Computed values

| compound | space group | case | theory | result |
|---|---|---|---|---|
| tetragonal Sr₂Sc₂O₅ | P4/mmm, No. 123 | -1% uniaxial strain along [100] | mBJ | calculated E_gap 4.06 eV |
| Fe5Sn | P4/mmm | - | DFT-PBEsol | net magnetization 1.75 μB per atom |
| rhombohedral Pb₂Se₃ | R3̄c, No. 167 | +1% biaxial strain in the (0001) plane | rev-vdW-DF2 | mean density of states in a window of roughly ±0.2 eV centred on EF 0.941 states/eV per atom; strain energy per atom 0.640 meV atom⁻¹; ⟨σ∥⟩ (tension positive) 0.403 GPa |
| orthorhombic Ta₂NbW₅ | Cmmm, No. 65 | - | DFT-PBEsol | formation energy per atom -0.09 eV per atom |